formula & symmetry & case & method & result & observed \\
\hline
Al$_5$PAs$_3$Sb & P1 & neutral point defect $\mathrm{V_{Al}}$ (next to 1 As, 2 P and 1 Sb), cell size N$_{atoms}$ = 30 & rev-vdW-DF2 & computed maximum gap around the Fermi energy 0.736 eV; computed electronic gap between occupied and empty levels 0.000 eV & - \\
Al$_9$Sc$_9$SN$_{17}$ & P31m & - & hybrid DFT (HSE06) & computed maximum gap around the Fermi energy 3.300 eV; computed electronic gap between occupied and empty levels 0.000 eV; maximum site-projected spin moment 0.183 μ_B & - \\
ZnHgS$_2$ & Cm & neutral point defect $\mathrm{Hg_{Zn}}$ (site 1 of 3), cell size N$_{atoms}$ = 36 & revPBE+D3(BJ) & computed maximum gap around the Fermi energy 0.471 eV; computed electronic gap between occupied and empty levels 0.471 eV & - \\
InGaP2 & P3m1 & neutral P vacancy (site 1 of 6), 36-atom cell & PBE+D4 & computed maximum gap around the Fermi energy 0.397 eV; computed electronic gap between occupied and empty levels 0.000 eV & undoped Ga0.5In0.5P (alloy, F-43m): band gap 1.9 eV (298 K, direct, random alloy (disordered Ga/In)) \\